Simulation summary

RPBE on rescaled r2SCAN geometries run on TiAl in P4/mmm, interstitial F atom, P_F2 = 1 bar, solid solution only, compounds not considered (remark: not checked against measurements; run without spin, though r2SCAN would give the crystal moments; beyond the dilute limit, so only a formal value) finished: log10 of the fluorine solubility (atoms per host atom) at 100 °C = 14.7, log10 of the fluorine solubility (atoms per host atom) at 400 °C = 6.2, log10 of the fluorine solubility (atoms per host atom) at 800 °C = 2.3
PBEsol on rescaled r2SCAN geometries run on RuSi in Pm-3m, interstitial F, under 1 bar each of HF and H2, if no compound forms (remark: not checked against measurements) finished: log10 of the fluorine solubility (atoms per host atom) at 100 °C = -77.2, log10 of the fluorine solubility (atoms per host atom) at 400 °C = -44.7, log10 of the fluorine solubility (atoms per host atom) at 800 °C = -29.6
r2SCAN+rVV10 on rescaled r2SCAN geometries run on W in Pm-3n, F–vacancy complex, the lowest of the inequivalent W sites, vacancies in equilibrium, under 1 bar of F2, if no compound forms (remark: not checked against measurements) finished: log10 of the fluorine solubility (atoms per host atom) at 100 °C = -36.9, log10 of the fluorine solubility (atoms per host atom) at 400 °C = -22.0, log10 of the fluorine solubility (atoms per host atom) at 800 °C = -15.0
r2SCAN+rVV10 on rescaled r2SCAN geometries run on ScAl in Pm-3m, interstitial F atom, P_F2 = 1 bar, solid solution only, compounds not considered (remark: not checked against measurements; beyond the dilute limit, so only a formal value) finished: log10 of the fluorine solubility (atoms per host atom) at 100 °C = 39.7, log10 of the fluorine solubility (atoms per host atom) at 400 °C = 20.5, log10 of the fluorine solubility (atoms per host atom) at 800 °C = 11.7
RPBE on rescaled r2SCAN geometries run on CuAl2 in I4/mcm, interstitial F atom, P_HF = P_H2 = 1 bar, solid solution only, compounds not considered (remark: not checked against measurements) finished: log10 of the fluorine solubility (atoms per host atom) at 100 °C = -4.7, log10 of the fluorine solubility (atoms per host atom) at 400 °C = -4.8, log10 of the fluorine solubility (atoms per host atom) at 800 °C = -4.7
RPBE on rescaled r2SCAN geometries run on TaN in P-6m2, interstitial F atom, P_F2 = 1 bar, solid solution only, compounds not considered (remark: not checked against measurements) finished: log10 of the fluorine solubility (atoms per host atom) at 100 °C = -26.7, log10 of the fluorine solubility (atoms per host atom) at 400 °C = -17.1, log10 of the fluorine solubility (atoms per host atom) at 800 °C = -12.7
r2SCAN+rVV10 on rescaled r2SCAN geometries run on Ag in Fm-3m, F trapped at a vacancy, vacancies in equilibrium, under 1 bar of F2, if no compound forms (remark: not checked against measurements; it has a very soft mode at the vacancy, so its vibrations are rough; beyond the dilute limit, so only a formal value) finished: log10 of the fluorine solubility (atoms per host atom) at 100 °C = 21.8, log10 of the fluorine solubility (atoms per host atom) at 400 °C = 11.4, log10 of the fluorine solubility (atoms per host atom) at 800 °C = 6.7
r²SCAN run on ZrN in Fm-3m, interstitial F atom, P_HF = P_H2 = 1 bar, solid solution only, compounds not considered (remark: not checked against measurements) finished: log10 of the fluorine solubility (atoms per host atom) at 100 °C = -39.4, log10 of the fluorine solubility (atoms per host atom) at 400 °C = -24.2, log10 of the fluorine solubility (atoms per host atom) at 800 °C = -17.0
PBEsol on rescaled r2SCAN geometries run on Mo in Im-3m, interstitial F atom, P_HF = P_H2 = 1 bar, solid solution only, compounds not considered (remark: not checked against measurements) finished: log10 of the fluorine solubility (atoms per host atom) at 100 °C = -64.2, log10 of the fluorine solubility (atoms per host atom) at 400 °C = -37.5, log10 of the fluorine solubility (atoms per host atom) at 800 °C = -25.0
r2SCAN on rescaled RPBE geometries run on Ni in Fm-3m, interstitial F atom, FM, p_HF = p_H2 = 1 bar, compound phases excluded (remark: not checked against measurements; this functional tends to overestimate metals' moments) finished: log10 of the fluorine solubility (atoms per host atom) at 100 °C = -57.1, log10 of the fluorine solubility (atoms per host atom) at 400 °C = -33.7, log10 of the fluorine solubility (atoms per host atom) at 800 °C = -22.8
r²SCAN run on Ru2Al3 in I4/mmm, interstitial F, under 1 bar each of HF and H2, if no compound forms (remark: not checked against measurements) finished: log10 of the fluorine solubility (atoms per host atom) at 100 °C = -37.4, log10 of the fluorine solubility (atoms per host atom) at 400 °C = -22.5, log10 of the fluorine solubility (atoms per host atom) at 800 °C = -15.5
RPBE on rescaled r2SCAN geometries run on TaSi2 in P6222, interstitial F, under 1 bar each of HF and H2, if no compound forms (remark: not checked against measurements) finished: log10 of the fluorine solubility (atoms per host atom) at 100 °C = -58.8, log10 of the fluorine solubility (atoms per host atom) at 400 °C = -34.6, log10 of the fluorine solubility (atoms per host atom) at 800 °C = -23.3
r2SCAN+rVV10 on rescaled r2SCAN geometries run on Ni2Si in Pnma, interstitial F atom, P_F2 = 1 bar, solid solution only, compounds not considered (remark: not checked against measurements) finished: log10 of the fluorine solubility (atoms per host atom) at 100 °C = -18.7, log10 of the fluorine solubility (atoms per host atom) at 400 °C = -12.3, log10 of the fluorine solubility (atoms per host atom) at 800 °C = -9.3